First-principles data

| crystal | symmetry | theory | threshold energy for direct absorption of 1 per micrometer [eV] | computed absorption onset relative to the band gap [eV] | threshold energy for direct absorption of 10 per micrometer [eV] | direct absorption coefficient at 589 nm [per μm] | ideal PCE at 0.5 μm absorber thickness (direct transitions only) [%] |
|---|---|---|---|---|---|---|---|
| PaSc2NaO6 | R3, #146 | r²SCAN shifted to the HSE06 gap | 5.22 | 0.01 | 5.71 | 0.00 | 0.0 |